Computed values

According to vdW-DF3-opt2, NaCuC2 (P4/mmm) has an E_form of 0.33 eV/atom.
At the LDA level, RbAlF4 (P4/mmm) shows an E_form of -3.63 eV/atom.
According to MS2, K₂SiCl₆ (Fm-3m, cubic) has an E_form of -1.63 eV/atom.
According to PBEsol, YAgSeS (P3m1, trigonal) (1 + 1 superlattice) has an E_form of -1.28 eV/atom.
At the RPA@r²SCAN level, molybdenum diarsenide (MoAs₂) (P-6m2, hexagonal) shows an E_form of -0.21 eV/atom.
At the WC level, Mg₄RhAg (P4/mmm, tetragonal) shows an E_form of -0.29 eV/atom.
At the PBEsol level, BeHgMgTe₃ (Imm2, orthorhombic) shows an E_form of -0.38 eV/atom.
At the OFR2 level, ordered HfTa₀.₅Nb₀.₅C₂ (P2/m, monoclinic) shows an E_form of -0.96 eV/atom.
According to r²SCAN, CsKYInCl6 (R3) has an E_form of -2.18 eV/atom.
According to HSE06, SnCdS₂ (P-3m1, trigonal) (remark: doubtful: it includes the strain energy of another functional's geometry) has an E_form of -0.40 eV/atom.
According to MACE-MPA-0 (machine-learned potential), In₃AuO₆ (P-1, triclinic) has an E_form of -1.32 eV/atom.
According to MS1, Mg2BC2 (I4/mmm) has an E_form of 0.14 eV/atom.
At the SG4 level, Sr₄ZnTl (P4/mmm, tetragonal) shows an E_form of -0.19 eV/atom.
According to PET-OMat-S (machine-learned potential), NiMn (R-3m, rhombohedral) has an E_form of 0.00 eV/atom.
According to r²SCAN, Ga5Sb3Se3 (Pmm2) has an E_form of -0.41 eV/atom.
According to HSE06, Mg₆InSn (P4/mmm, tetragonal) has an E_form of -0.12 eV/atom.